Computed values

According to r2SCAN meta-GGA, W substituting for Zn in zincblende ZnS (remark: this charge state isn't settled) has a r_min(W–S), charge state q = +1 of 2.32 Å and an off-center displacement of W (charge state +1) of 0.03 Å.